Simulation summary

Within rev-vdW-DF2, TiI4 adsorbed on Al-terminated γ-TiAl(110) precovered with 6.6 C2H5 per nm² (1.37 nm² cell) (remark: the surface itself rearranges; the program warned about an electronic state; may include a further rebuilding of the surface) is found to have a longest Ti-I bond length in the adsorbate of 2.57 angstrom.